Calculations on a Ga atom (bonded to 4 O; 3.67 Å from the defect) at an O vacancy (charge 0; the missing O was bonded to 2 In and 1 Ga; nearest metals Ga at 1.7 Å, In at 1.9 Å, In at 2.0 Å, Ga at 3.7 Å and In at 3.7 Å) in amorphous indium-gallium oxide (1:1 In:Ga) with LAK on r²SCAN geometries (remark: such values missed their lab check; a learned potential made the glass; the structure isn't a minimum in HSE06; the sign means little, as η is near 1) yield a quadrupole interaction constant C_Q of the ⁷¹Ga nucleus of -4.7 MHz.